Computed values

gaseous NHEt, name: ethylaminyl radical / ωB97M-V//ωB97X-D3(BJ) / N 2p share of the extra electron's orbital in the relaxed anion 85 % / H 1s share of the extra electron's orbital in the relaxed anion 11 % / root-mean-square radius of the extra electron's orbital in the relaxed anion 1.4 Å
gaseous N2O, name: nitrous oxide / ωB97M-V//ωB97X-D3(BJ) (remark: the ion is at best metastable) / N 2p share of the extra electron's orbital in the relaxed anion 65 % / O 2p share of the extra electron's orbital in the relaxed anion 18 % / N 2s share of the extra electron's orbital in the relaxed anion 9 % / share of the extra electron's orbital in the relaxed anion that lies outside the free atoms' occupied shells 9 % / root-mean-square radius of the extra electron's orbital in the relaxed anion 1.5 Å
gaseous triaz, name: the neutral radical of the 1,3-diisopropyltriazenido ligand / ωB97M-V//ωB97X-D3(BJ) / N 2p share of the extra electron's orbital in the relaxed anion 89 % / C 2p share of the extra electron's orbital in the relaxed anion 6 % / root-mean-square radius of the extra electron's orbital in the relaxed anion 1.8 Å
gaseous AlH3(NCMe), name: (acetonitrile)trihydridoaluminium / ωB97M-V//ωB97X-D3(BJ) / N 2p share of the extra electron's orbital in the relaxed anion 36 % / C 2p share of the extra electron's orbital in the relaxed anion 35 % / C 2s share of the extra electron's orbital in the relaxed anion 11 % / H 1s share of the extra electron's orbital in the relaxed anion 8 % / share of the extra electron's orbital in the relaxed anion that lies outside the free atoms' occupied shells 9 % / root-mean-square radius of the extra electron's orbital in the relaxed anion 1.8 Å
gaseous WCp(CO)2(NO), name: dicarbonyl(cyclopentadienyl)(nitrosyl)tungsten / ωB97M-V//ωB97X-D3(BJ) / N 2p share of the extra electron's orbital in the relaxed anion 36 % / O 2p share of the extra electron's orbital in the relaxed anion 30 % / C 2p share of the extra electron's orbital in the relaxed anion 17 % / W 5d share of the extra electron's orbital in the relaxed anion 12 % / share of the extra electron's orbital in the relaxed anion that lies outside the free atoms' occupied shells 4 % / root-mean-square radius of the extra electron's orbital in the relaxed anion 2.1 Å
gaseous NH, name: imidogen / ωB97M-V//ωB97X-D3(BJ) / N 2p share of the extra electron's orbital in the relaxed anion 94 % / share of the extra electron's orbital in the relaxed anion that lies outside the free atoms' occupied shells 6 % / root-mean-square radius of the extra electron's orbital in the relaxed anion 1.4 Å
gaseous guan, name: the neutral radical of the N,N'-diisopropyl-2-dimethylamidoguanidinato ligand / ωB97M-V//ωB97X-D3(BJ) / N 2p share of the extra electron's orbital in the relaxed anion 88 % / C 2p share of the extra electron's orbital in the relaxed anion 5 % / root-mean-square radius of the extra electron's orbital in the relaxed anion 1.8 Å
gaseous HONO, name: nitrous acid / ωB97M-V//ωB97X-D3(BJ) / N 2p share of the extra electron's orbital in the relaxed anion 55 % / O 2p share of the extra electron's orbital in the relaxed anion 43 % / root-mean-square radius of the extra electron's orbital in the relaxed anion 1.2 Å
gaseous tBu-amd, name: the neutral radical of the N,N'-di-tert-butylacetamidinato ligand / ωB97M-V//ωB97X-D3(BJ) / N 2p share of the extra electron's orbital in the relaxed anion 89 % / C 2p share of the extra electron's orbital in the relaxed anion 7 % / root-mean-square radius of the extra electron's orbital in the relaxed anion 1.8 Å
gaseous iPr-fmd, name: the neutral radical of the N,N'-diisopropylformamidinato ligand / ωB97M-V//ωB97X-D3(BJ) / N 2p share of the extra electron's orbital in the relaxed anion 88 % / C 2p share of the extra electron's orbital in the relaxed anion 6 % / root-mean-square radius of the extra electron's orbital in the relaxed anion 1.8 Å
gaseous Sn(NEtMe)3, name: tris(ethylmethylamido)tin / ωB97M-V//ωB97X-D3(BJ) / N 2p share of the extra electron's orbital in the relaxed anion 44 % / Sn 5p share of the extra electron's orbital in the relaxed anion 25 % / Sn 5s share of the extra electron's orbital in the relaxed anion 16 % / H 1s share of the extra electron's orbital in the relaxed anion 8 % / root-mean-square radius of the extra electron's orbital in the relaxed anion 2.2 Å